Crystal & Symmetry & System & Method & Remark & Result \\
\hline
HfN & Fm-3m & Nb diffusion via vacancies, on Hf's site, paired with a vacancy of Hf & optB86b-vdW on r2SCAN geometries & not checked against measurements; activation energies built on it missed their lab check & migration barrier (in all three dimensions) 4.61 eV; top of the highest hop in which the guest moves (above the lowest guest-vacancy pair) 4.61 eV \\
IrO$_{2}$ & P4$_{2}$/mnm & In diffusion via vacancies, on Ir's site, paired with a vacancy of Ir & r²SCAN & not checked against measurements; activation energies built on it missed their lab check & migration barrier (along [1-10]) 4.83 eV; upper bound on the migration barrier (within the (001) plane) 4.91 eV; upper bound on the migration barrier (in all three dimensions) 5.09 eV; top of the highest hop in which the guest moves (above the lowest guest-vacancy pair) 2.70 eV \\